DFT results

r2SCAN run on amorphous InGaZnO4 (cooled at 3 K/ps), In atom (bonded to 6 O; 3.00 Å from the defect) at an O vacancy holding two H (charge +2; as one H on metal and a hydroxyl; the missing O was bonded to 2 In, 1 Ga and 1 Zn; nearest metals Ga at 1.9 Å, Zn at 2.1 Å, In at 2.3 Å, In at 2.5 Å and Zn at 3.3 Å) (remark: such values missed their lab check, which had only other elements; a learned potential made the glass) finished: QCC C_Q for In-115 = 243 MHz, asymmetry parameter of the nuclear quadrupole interaction = 0.78
harmonic transition-state theory on r2SCAN+rVV10//rev-vdW-DF2 run on HCHO* dissociation to HCO* + H* on Si-terminated PtSi(011) (cell axes ordered b < a < c) (remark: the same calculation in rev-vdW-DF2 missed its lab check on barriers) finished: log10(kf/s⁻¹) at 200 °C = -1.5, log10(kf/s⁻¹) at 300 °C = 1.1, log10(kf/s⁻¹) at 400 °C = 2.8, log10 of the reverse rate constant in s⁻¹ at 300 °C, per site at unit coverages = 4.1, log10 of the reaction probability per gas-surface collision at 300 °C = 0.0
HSE06 on r2SCAN geometries run on a-In–Ga–Zn–O with cation ratio In:Ga:Zn = 2:1:2, In atom (neighbours O at 2.05, 2.13, 2.20 and 2.23 Å; nearest metal Zn at 2.82 Å; 2.13 Å from the defect) with the most spin in its sphere at an O vacancy holding one H (charge 0; as H on metal; the missing O was bonded to 2 In and 1 Zn; nearest metals Zn at 1.8 Å, In at 2.1 Å, In at 2.4 Å, Zn at 2.9 Å and Ga at 3.6 Å) (remark: a learned potential made the glass; this form is never the stable one in HSE06) finished: s-orbital spin population in the atom's PAW sphere = 0.116 electrons, spin-up minus spin-down p occupancy of the atom's PAW sphere = 0.086 electrons, net spin of d character in the atom's projector augmented-wave sphere = 0.011 electrons
r2SCAN+rVV10 run on Ga0.75Sc0.25N in the NaCl (B1) structure containing 16.7% aluminum on the metal sites, stress-free, one quasi-random Ga28Sc12Al8N48 cell finished: mean Ga charge state from Bader partitioning, positive for electron loss = 1.72 e, mean Sc charge state from Bader partitioning, positive for electron loss = 1.92 e, mean Al charge state from Bader partitioning, positive for electron loss = 2.52 e, mean N charge state from Bader partitioning, positive for electron loss = -1.90 e
TASK on r2SCAN+rVV10 geometries run on a shorted capacitor of wurtzite AlN (0001) between Ag(110) electrodes, 8 cation planes thick, fcc Ag strained to fit the film, abrupt single-domain model (remark: the same calculation in r2SCAN+rVV10 missed its lab check; the electrode is strained by up to 7.0%; an electrode reconstructed; includes any change in the interface's bonding) finished: change in electron Schottky barrier height on polarization reversal (P away from minus toward the electrode) = 1.61 eV
r2SCAN run on MoSi2 (I4/mmm), C11b structure, in shear on (011) along [100], other stresses relaxed finished: strain energy at 1.4% shear strain = 1.7 meV atom⁻¹, strain energy at 3.5% shear strain = 10.4 meV atom⁻¹, strain energy at 7% shear strain = 41.3 meV atom⁻¹, strain energy at 10.5% shear strain = 91.3 meV atom⁻¹, strain energy at 14% shear strain = 157.7 meV atom⁻¹
HISS run on missing O atom near the interface of amorphous HfO2 with amorphous In2O3, 6.5 Å into the amorphous In2O3 from interface 2, at a site bonded to 4 In (remark: one site in one model; a metastable level in HSE06; the glass itself may hold the carrier; not converged with the cell's size; the same calculation in HSE06 missed its lab check) finished: (+1/0) charge transition level above the VBM of amorphous In2O3 = 2.65 eV
PBEsol ΔSCF on r2SCAN+rVV10 geometries run on α-cristobalite SiO2(101) with 4.9 single silanols per nm², Si atom (in Cl4Si2; bonded to Cl and Si, and to O of the surface) of the adsorbed product of the step O-Si(SiCl3)Cl2* + H → O-Si(SiCl3)Cl* + HCl (earlier: Si2Cl6 binds at O-H and loses Cl as HCl; SiCl3 = trichlorosilyl), coverage 0.61 per nm² (remark: its lab check passed, but had no case like this; the product may have lower forms) finished: Si 2p3/2 XPS peak position on a binding-energy scale zeroed at the adsorbate-free surface's vacuum level and calibrated with one measured line = 107.63 eV, Si 2p3/2 BE shift from the substrate signal = -0.77 eV